When a rearranged form of α-cristobalite SiO2(101) with NH2, after adsorbing 0.6 HF per nm² (1.63 nm² cell) is calculated with r²SCAN+rVV10 (remark: from a provisional projection; the surface is metastable, as it has a lower form), the back-bond strength as mean ICOHP before modification, Si–O bonds that stay intact at surface Si bonding to 1 added F is -8.91 eV and the mean ICOHP per intact Si–O back bond in the modified surface, surface Si carrying 1 added F is -9.21 eV.